Calculated properties

MgScRhO4 (magnesium scandium rhodium oxide) (space group Imma, no. 74) was studied in r²SCAN with spin–orbit coupling, where its valence-band spin splitting equals 0.00 meV, its spin-splitting parameter α of the valence band equals 0.00 eV Å, its conduction-band spin splitting equals 0.00 meV and its conduction band spin splitting parameter α_c equals 0.00 eV Å. CsAsP2O8 (space group R-3) was studied in r²SCAN with spin–orbit coupling, where its valence-band spin splitting equals 0.00 meV, its spin-splitting parameter α of the valence band equals 0.00 eV Å, its conduction-band spin splitting equals 0.00 meV and its conduction band spin splitting parameter α_c equals 0.00 eV Å. C10H11NO2 (space group P-1) was studied in r²SCAN with spin–orbit coupling, where its valence-band spin splitting equals 0.00 meV, its spin-splitting parameter α of the valence band equals 0.00 eV Å, its conduction-band spin splitting equals 0.00 meV and its conduction band spin splitting parameter α_c equals 0.00 eV Å. Within r²SCAN with spin–orbit coupling, Ba4PbZr3O12 (barium lead zirconium oxide) (space group Im-3m, no. 229) is found to have a valence-band spin splitting of 0.00 meV, a spin-splitting parameter α of the valence band of 0.00 eV Å, a conduction-band spin splitting of 0.00 meV and a conduction band spin splitting parameter α_c of 0.00 eV Å. BaCaTa2O7 (barium calcium tantalum oxide) (space group Immm, no. 71) was studied in r²SCAN with spin–orbit coupling, where its valence-band spin splitting equals 0.00 meV, its spin-splitting parameter α of the valence band equals 0.00 eV Å, its conduction-band spin splitting equals 0.00 meV and its conduction band spin splitting parameter α_c equals 0.00 eV Å. Cs2(AsF6)Cl (space group R-3m) was studied in r²SCAN with spin–orbit coupling, where its valence-band spin splitting equals 0.00 meV, its spin-splitting parameter α of the valence band equals 0.00 eV Å, its conduction-band spin splitting equals 0.00 meV and its conduction band spin splitting parameter α_c equals 0.00 eV Å. Within r²SCAN with spin–orbit coupling, BaGa2HfCl8 (barium gallium hafnium chloride) (space group P2/m, no. 10) is found to have a valence-band spin splitting of 0.00 meV, a spin-splitting parameter α of the valence band of 0.00 eV Å, a conduction-band spin splitting of 0.00 meV and a conduction band spin splitting parameter α_c of 0.00 eV Å. Within r²SCAN with spin–orbit coupling, K2ThI6 (space group P-31m) is found to have a valence-band spin splitting of 0.00 meV, a spin-splitting parameter α of the valence band of 0.00 eV Å, a conduction-band spin splitting of 0.00 meV and a conduction band spin splitting parameter α_c of 0.00 eV Å. Ba2WS5 (space group I4mm) was studied in r²SCAN with spin–orbit coupling, where its valence-band spin splitting equals 0.00 meV, its conduction-band spin splitting equals 3 meV and its conduction band spin splitting parameter α_c equals 0.16 eV Å. alpha-As2Te3 was studied in r²SCAN with spin–orbit coupling, where its valence-band spin splitting equals 0.00 meV, its spin-splitting parameter α of the valence band equals 0.00 eV Å, its conduction-band spin splitting equals 0.00 meV and its conduction band spin splitting parameter α_c equals 0.00 eV Å. Within r²SCAN with spin–orbit coupling, Ba6Br3P2Rh (space group C2/m, no. 12) is found to have a valence-band spin splitting of 0.00 meV, a spin-splitting parameter α of the valence band of 0.00 eV Å, a conduction-band spin splitting of 0.00 meV and a conduction band spin splitting parameter α_c of 0.00 eV Å. Within r²SCAN with spin–orbit coupling, Ge4Te3Se (space group P2/c) is found to have a valence-band spin splitting of 0.00 meV, a spin-splitting parameter α of the valence band of 0.00 eV Å, a conduction-band spin splitting of 0.00 meV and a conduction band spin splitting parameter α_c of 0.00 eV Å. FHLa2Te2 (space group P-6m2, no. 187) was studied in r²SCAN with spin–orbit coupling, where its valence-band spin splitting equals 0.00 meV and its conduction-band spin splitting equals 0.00 meV. Rb6Zn2O5 (space group C2/m) was studied in r²SCAN with spin–orbit coupling, where its valence-band spin splitting equals 0.00 meV, its spin-splitting parameter α of the valence band equals 0.00 eV Å, its conduction-band spin splitting equals 0.00 meV and its conduction band spin splitting parameter α_c equals 0.00 eV Å. Within r²SCAN with spin–orbit coupling, BaSn2O3 (barium tin oxide) (space group C2/c, no. 15) is found to have a valence-band spin splitting of 0.00 meV, a spin-splitting parameter α of the valence band of 0.00 eV Å, a conduction-band spin splitting of 0.00 meV and a conduction band spin splitting parameter α_c of 0.00 eV Å. CoO6TeY (space group P-31c, no. 163) was studied in r²SCAN with spin–orbit coupling, where its valence-band spin splitting equals 0.00 meV, its spin-splitting parameter α of the valence band equals 0.00 eV Å, its conduction-band spin splitting equals 0.00 meV and its conduction band spin splitting parameter α_c equals 0.00 eV Å. InPSe2S2 (space group C2) was studied in r²SCAN with spin–orbit coupling, where its valence-band spin splitting equals 0.00 meV, its spin-splitting parameter α of the valence band equals 0.11 eV Å, its conduction-band spin splitting equals 7 meV and its conduction band spin splitting parameter α_c equals 0.12 eV Å. Within r²SCAN with spin–orbit coupling, Ag2Ba2F2SSe (space group P4mm, no. 99) is found to have a valence-band spin splitting of 0.00 meV, a conduction-band spin splitting of 0.00 meV and a conduction band spin splitting parameter α_c of 0.09 eV Å. Within r²SCAN with spin–orbit coupling, KTl2GaF6 (potassium thallium gallium fluoride) (space group Fm-3m, no. 225) is found to have a valence-band spin splitting of 0.00 meV, a spin-splitting parameter α of the valence band of 0.00 eV Å, a conduction-band spin splitting of 0.00 meV and a conduction band spin splitting parameter α_c of 0.00 eV Å. Within r²SCAN with spin–orbit coupling, YMg3P3 (yttrium magnesium phosphide) (space group P6_3/mmc, no. 194) is found to have a valence-band spin splitting of 0.00 meV, a spin-splitting parameter α of the valence band of 0.00 eV Å, a conduction-band spin splitting of 0.00 meV and a conduction band spin splitting parameter α_c of 0.00 eV Å. As2Se3 (space group P2_1/m, no. 11) was studied in r²SCAN with spin–orbit coupling, where its valence-band spin splitting equals 0.00 meV, its spin-splitting parameter α of the valence band equals 0.00 eV Å, its conduction-band spin splitting equals 0.00 meV and its conduction band spin splitting parameter α_c equals 0.00 eV Å. Al2SnO4F2 (space group Pnma) was studied in r²SCAN with spin–orbit coupling, where its valence-band spin splitting equals 0.00 meV, its spin-splitting parameter α of the valence band equals 0.00 eV Å, its conduction-band spin splitting equals 0.00 meV and its conduction band spin splitting parameter α_c equals 0.00 eV Å. Na2TlInSe4 (space group I-4) was studied in r²SCAN with spin–orbit coupling, where its valence-band spin splitting equals 8 meV, its spin-splitting parameter α of the valence band equals 0.15 eV Å and its conduction-band spin splitting equals 0.00 meV. K2Sn3Br8 (potassium tin bromide) (space group C2/m, no. 12) was studied in r²SCAN with spin–orbit coupling, where its valence-band spin splitting equals 0.00 meV, its spin-splitting parameter α of the valence band equals 0.00 eV Å, its conduction-band spin splitting equals 0.00 meV and its conduction band spin splitting parameter α_c equals 0.00 eV Å. Within r²SCAN with spin–orbit coupling, the Cs-Au-Bi compound Cs5AuBi2 (space group R-3m, no. 166) is found to have a valence-band spin splitting of 0.00 meV, a spin-splitting parameter α of the valence band of 0.00 eV Å, a conduction-band spin splitting of 0.00 meV and a conduction band spin splitting parameter α_c of 0.00 eV Å. Within r²SCAN with spin–orbit coupling, ordered Ag2Te0.75Se0.25 (space group P1, no. 1) is found to have a valence-band spin splitting of 35 meV, a conduction-band spin splitting of 21 meV and a conduction band spin splitting parameter α_c of 0.57 eV Å. TlPbPS4 (space group Pnma) was studied in r²SCAN with spin–orbit coupling, where its valence-band spin splitting equals 0.00 meV, its spin-splitting parameter α of the valence band equals 0.00 eV Å, its conduction-band spin splitting equals 0.00 meV and its conduction band spin splitting parameter α_c equals 0.00 eV Å. C12H15Cl3NO5P (space group P2_1, no. 4) was studied in r²SCAN with spin–orbit coupling, where its valence-band spin splitting equals 0.00 meV and its conduction-band spin splitting equals 6 meV. C11H13N5O4S (space group P-1) was studied in r²SCAN with spin–orbit coupling, where its valence-band spin splitting equals 0.00 meV, its spin-splitting parameter α of the valence band equals 0.00 eV Å, its conduction-band spin splitting equals 0.00 meV and its conduction band spin splitting parameter α_c equals 0.00 eV Å. Within r²SCAN with spin–orbit coupling, C11H13N5O6 (space group P-1) is found to have a valence-band spin splitting of 0.00 meV, a spin-splitting parameter α of the valence band of 0.00 eV Å, a conduction-band spin splitting of 0.00 meV and a conduction band spin splitting parameter α_c of 0.00 eV Å. Within r²SCAN with spin–orbit coupling, MgIn4S7 (magnesium indium sulfide) (space group P-3m1, no. 164) is found to have a valence-band spin splitting of 0.00 meV, a spin-splitting parameter α of the valence band of 0.00 eV Å, a conduction-band spin splitting of 0.00 meV and a conduction band spin splitting parameter α_c of 0.00 eV Å. Within r²SCAN with spin–orbit coupling, CaGeO8P2 (space group C2/m, no. 12) is found to have a valence-band spin splitting of 0.00 meV, a spin-splitting parameter α of the valence band of 0.00 eV Å, a conduction-band spin splitting of 0.00 meV and a conduction band spin splitting parameter α_c of 0.00 eV Å.